Simulation summary

ωB97M-V//r²SCAN+rVV10 predicts that the reaction Ti* + 4 F* + SiH4(g) → Ti vacancy + TiHF3(g) + SiH3F(g) at a top Ti atom (originally bonded to 4 O and 2 F) on fluorinated anatase TiO2 (101) slab with 10.3 F atoms per square nanometre (in-plane supercell area: 1.16 nm2) (remark: r2SCAN+rVV10 missed its lab check on which materials etch) has an overall reaction energy per atom removed of 4.27 eV.
r²SCAN with HSE06 band edges predicts that Mo at an interstitial site in luzonite Ga0.75Al0.25As (chemically ordered alloy) (remark: a lower state may be missing) has a zero-phonon line for electron capture in charge state +1 of 0.85 eV, a reorganization energy for electron capture by the q = +1 defect of 0.13 eV, a ⟨ħω⟩ (e⁻ capture, initial q = +1) of 28 meV, a lower-bound Huang-Rhys factor for capture of an electron by the defect with charge +1 of 4.6, a classical barrier for nonradiative electron capture in the +1 charge state of 1.00 eV and a spectral width of the emission at T = 300 K (e⁻ capture, initial q = +1) of 0.20 eV.
r²SCAN on HSE06 geometries predicts that a substitutional N impurity at the O site adjacent to a substitutional Sc impurity at the Hf site in HfO2 (space group Pca2_1) (charge +3, spin 1/2, on the O site with 3 Hf at a mean 2.10 Å, about C1 symmetry, nucleus: Hf with 6 O at 2.04 to 2.23 Å and 1 N at 2.30 Å, 2.3 Å from the atom with the most spin) (remark: the electron may be partly the host's own; the isotropic part lacks core polarization) has an isotropic hyperfine coupling constant of ¹⁷⁷Hf of -10.5 MHz and an axial part (A∥ − A_iso)/2 of the ¹⁷⁷Hf hyperfine tensor of 0.78 MHz.
HISS predicts that a substitutional Ge impurity at the Si site adjacent to an O vacancy defect in alpha-quartz SiO2 (spin state with total moment 1 μB for defect charge +1 and 0 μB for defect charge 0, metastable form of the defect at charge 0) (remark: one charge is never the lowest (negative U); such values missed their lab check) has a ΔE_rel at q = +1, initial geometry q = 0 of 1.54 eV, a S (q = +1, from the q = 0 geometry) of 44, an effective phonon frequency ħΩ for charge state +1 in the +1/0 configuration coordinate diagram of 29 meV, a ΔE_rel at q = 0, initial geometry q = +1 of 1.65 eV, a S (q = 0, from the q = +1 geometry) of 45 and an effective phonon frequency ħΩ for charge state 0 in the +1/0 configuration coordinate diagram of 31 meV.
harmonic transition-state theory on RPBE//rev-vdW-DF2 gives the step Ir(acac)3* → Ir(CH3C(O)CC(CH3)O)(acac)2* + H* on an Ir(211) slab carrying 5.5 preadsorbed H per nm² (1.82 nm² cell, acac: acetylacetonate) (remark: may be too fast, as any rise to the separated fragments isn't counted; the reactant is unbound in this method, so this means little) a log10(k_1/s⁻¹), forward step, T = 200 °C of 4.8, a log10(k_1/s⁻¹), forward step, T = 300 °C of 6.3 and a log10(k_1/s⁻¹), forward step, T = 400 °C of 7.4.
G0W0@ωB97X-D3(BJ)//ωB97X-D3(BJ) predicts that gaseous Mg(OH)(hfac) (name: (hexafluoroacetylacetonato)(hydroxo)magnesium) (remark: not checked against measurements) has an E_B of occupied level 2 (numbered from the HOMO, degenerate levels grouped) of 10.8 eV, an E_B of occupied level 3 (numbered from the HOMO, degenerate levels grouped) of 11.7 eV, an E_B of occupied level 4 (numbered from the HOMO, degenerate levels grouped) of 12.9 eV, an E_B of occupied level 5 (numbered from the HOMO, degenerate levels grouped) of 14.6 eV, an E_B of occupied level 6 (numbered from the HOMO, degenerate levels grouped) of 15.3 eV and an E_B of occupied level 7 (numbered from the HOMO, degenerate levels grouped) of 15.7 eV.
r²SCAN+rVV10 gives an O atom (in C6O5W; bonded to C, and to Al of the surface; O-C 1.28 Å, O-surface Al 1.90 Å) of reacted W(CO)6 (split into C6O5W (on Al and N) and O (on Al)) on bare AlN(10-10) (coverage 1.08 per nm²) (remark: other products may be lower) a Δz above the uppermost heavy atom of the adsorbate-free surface of 1.5 Å.
LC-ωPBE-D3(BJ)/SMD//B3LYP-D4 gives the aqueous cleavage of the Ga-N bond of GaCl2(H2O)-NHGa(OH)2(H2O) (a cluster model of GaN) by HF (3 further explicit waters, etchant at 1 mol/L, a path on which the metal first binds the new group) (remark: this method missed its lab check; includes the metal's uptake of water; the metal may hold too few waters; forms with a further bridge, which can be much lower, were left out) a reactant-complex free energy at 25 °C, referenced to the free reactants of -2.8 kJ/mol, a ΔG_TS1 relative to the sum of the isolated reactants (Ga–F bond making, T = 25 °C) of 24.9 kJ/mol, a Gibbs free energy of the intermediate (bond intact, new non-water ligand on the metal) relative to the separated reactants at 25 °C of -13.5 kJ/mol, a ΔG_TS2 relative to the free reactants (Ga-N breaking, T = 25 °C) of 52.0 kJ/mol and a relative free energy of the product complex (PC) at 25 °C, with the sum of the isolated reactants set to zero of -33.9 kJ/mol.
HSE06 on r²SCAN geometries gives an O atom (bonded to 3 Ga; 3.56 Å from the defect) at interstitial H (charge +1; as a hydroxyl; nearest metals Ga at 2.4 Å, Ga at 2.4 Å, Ga at 2.6 Å, Ga at 2.7 Å and Ga at 3.4 Å) in amorphous Ga2O3 (remark: such values missed their lab check; a learned potential made the glass) a ¹⁷O quadrupole coupling constant (C_Q) of -5.44 MHz.
DD-PBE0 on HSE06 geometries gives a substitutional Ag impurity at the Ge site in rutile GeO2 (space group P4_2/mnm) (charge -1, spin 1, about D2h symmetry, nucleus: Ag with 6 O at 2.04 to 2.06 Å, part of the defect and with the most spin) (remark: transition-metal guests' couplings missed their lab check; the orbital term is left out, and may be large) a ¹⁰⁷Ag dipolar hyperfine coupling T (A_∥ = a_iso + 2T) of 3.11 MHz.
HSE06 on r²SCAN+rVV10 geometries predicts that a substrate-free ZrO2 film with a thickness of 6 cation layers, cut parallel to the (100) plane of the polar Pca21 crystal (polar along c, each face carrying 3 H2O per 26 Å² surface cell) (remark: not checked against measurements; the bare film is only metastable; some molecules are loosely bound and turn easily; sensitive to the arrangement of H) has a shift in bulk-based ionization potential from the bare-slab value (averaged over both surfaces) of -1.21 eV.
DFT-r2SCAN gives an In atom (bonded to 6 O at 2.06 to 2.42 Å) in a-In-Ga-O (cation ratio In:Ga = 2:1) (melt-quench model no. 4, without defects) (remark: such values missed their lab check, which had only other elements; a learned potential made the glass; the sign means little, as η is near 1) an indium-115 quadrupolar coupling C_Q of -245 MHz and an asymmetry parameter of the nuclear quadrupole interaction of 0.99.
r²SCAN+rVV10 predicts that Sc,F-codoped polar orthorhombic Hf0.5Zr0.5O2 (Pca2₁) with Sc on 3.12% of cation sites and F on 1.56% of anion sites (zero external stress, single Zr16Hf15ScO63F SQS cell, concerted ferroelectric switching via tetragonal geometry) has an average relative displacement of anions and cations on polarization reversal of 0.570 Å and an average dynamical charge per anion along the switching path of -1.92 e.
HSE06 ΔSCF on r²SCAN geometries predicts that a substitutional P impurity at the Si site adjacent to a Si-on-Hf antisite in zircon-type HfSiO4 (charge -1, atom: O with 1 P at 1.50 Å and 1 Hf at 2.19 Å, 1.5 Å from the defect) (remark: such values missed their lab check) has an E_B(O 1s) − E_B(O 1s, perfect crystal) of -0.20 eV.
PW6B95-D3(BJ)//ωB97X-D3(BJ) gives the prereaction complex for the ligand exchange ScBr3(g) + Ga(CH3)3(g) → Sc(CH3)Br2(g) + Ga(CH3)2Br(g) (singlet state) (remark: not checked against measurements) a ΔH(298 K) relative to separated reactants of -79.7 kJ/mol.
RPBE on r²SCAN geometries gives a substitutional Na impurity at the Si site in Mo3Si (space group Pm-3n) (chemical potentials bounded by the elemental phases or spontaneous vacancy formation, competing compounds not considered) (remark: not checked against measurements) a defect formation energy of dissolved Na, Mo-rich chemical potentials, bulk Na reference of 3.54 eV and a defect formation energy of dissolved Na, Si-rich chemical potentials, bulk Na reference of 4.76 eV.